Calculated properties

Q: What does r²SCAN give for PtNiGe2 (Pmn21, no. 31) (-0.5% biaxial strain in the (001) plane)?
A: The density of states N(E) averaged over approximately EF ± 0.2 eV is 0.330 states/eV per atom, the energy difference ΔE with respect to the unstrained lattice is 0.566 meV per atom and the average of the two in-plane principal stresses (tension taken as positive) is -1.110 GPa.

Task: estimate the GGA-PBEsol result for PdPt2Te3 (Cmc21, no. 36) (remark: doubtful: it includes the strain energy of another functional's geometry).
Answer: formation energy -0.22 eV per atom

Task: estimate the PET-OMAD-S (machine-learned potential) result for In3PAs2 (I-4m2, no. 119) (remark: without LO-TO splitting).
Answer: maximum zone-center phonon frequency (no LO-TO splitting) 300 1/cm

Task: estimate the MACE-MPA-0 (machine-learned potential) result for Sn2Ge3Te5 (C2/m, no. 12) (+1.2% shear strain between [100] and [010]).
Answer: energy difference ΔE with respect to the unstrained lattice 0.668 meV per atom and τ 0.611 GPa